Calculated properties

HfPd4Al3 [R-3m], -3% biaxial strain in the (0001) plane
functional: DFT (PBEsol)
average volume per atom: 14.9 Å^3/atom